Computed values

R-3m CsICl2(0001) on P63/mmc WSe2(0001); r2SCAN+rVV10 with HSE06 band edges; Ev(film) - Ev(substrate): -1.08 eV; Ec(film) - Ec(substrate): 0.707 eV
Fm-3m BaTe(100) deposited on P21/c La2SiO5(10-1); r2SCAN+rVV10 with HSE06 band edges; Ev(film) - Ev(substrate): 2.66 eV; Ec(film) - Ec(substrate): -1.54 eV